Calculated properties

We ran MPB, on r²SCAN with the gap of HSE06 on Dion–Jacobson Ca2KNb3O10 in P21/m, monoclinic and found that its shortest anomalous-dispersion wavelength λ_min of a waveguide is 633 nm. We ran MPB, on r²SCAN with the gap of HSE06 on BBi3O9Te in P63, hexagonal and found that its shortest anomalous-dispersion wavelength λ_min of a waveguide is 678 nm. When pseudowollastonite-type O3SiSr is calculated with MPB, on r²SCAN with the gap of HSE06, the shortest anomalous-dispersion wavelength λ_min of a waveguide is 640 nm. We ran MPB, on r²SCAN with the gap of HSE06 on InSe in R3m, rhombohedral and found that its shortest anomalous-dispersion wavelength λ_min of a waveguide is 1390 nm. When Ba3O8Ta2 in R-3m, rhombohedral is calculated with MPB, on r²SCAN with the gap of HSE06, the shortest anomalous-dispersion wavelength λ_min of a waveguide is 589 nm. We ran MPB, on r²SCAN with the gap of HSE06 on GaNaO8W2 in C2/c, monoclinic and found that its shortest anomalous-dispersion wavelength λ_min of a waveguide is 651 nm. We ran MPB, on r²SCAN with the gap of G0W0 from r²SCAN on scheelite-type BaMoO4 in I41/a (gap: G0W0) and found that its shortest anomalous-dispersion wavelength λ_min of a waveguide is 598 nm. When pyrochlore Ge2O7Y2 is calculated with MPB, on r²SCAN with the gap of HSE06, the shortest anomalous-dispersion wavelength λ_min of a waveguide is 539 nm. We ran MPB, on r²SCAN with the gap of HSE06 on CaLa4O13Si3 in P63, hexagonal and found that its shortest anomalous-dispersion wavelength λ_min of a waveguide is 568 nm. When hollandite-type AlKO8Ti3 in Cm, monoclinic is calculated with MPB, on r²SCAN with the gap of HSE06, the shortest anomalous-dispersion wavelength λ_min of a waveguide is 672 nm. When SnGeO4 in P3121 is calculated with MPB, on r²SCAN with the gap of HSE06, the shortest anomalous-dispersion wavelength λ_min of a waveguide is 752 nm. When AgAsGa2Se2 in I-4m2, tetragonal is calculated with MPB, on r²SCAN with the gap of HSE06, the shortest anomalous-dispersion wavelength λ_min of a waveguide is 1885 nm. We ran MPB, on r²SCAN with the gap of HSE06 on Al2SiTe in I-42d, tetragonal (remark: the shortest wavelength that was tried) and found that its shortest anomalous-dispersion wavelength λ_min of a waveguide is 865 nm. When Sr3CdO4 in Pm-3m is calculated with MPB, on r²SCAN with the gap of HSE06, the shortest anomalous-dispersion wavelength λ_min of a waveguide is 953 nm. When Ba3Sn2O7 in I4/mmm (gap: own) is calculated with MPB, on r²SCAN, the shortest anomalous-dispersion wavelength λ_min of a waveguide is 762 nm. We ran MPB, on r²SCAN with the gap of HSE06 on double perovskite Ca2O6ScTa and found that its shortest anomalous-dispersion wavelength λ_min of a waveguide is 599 nm.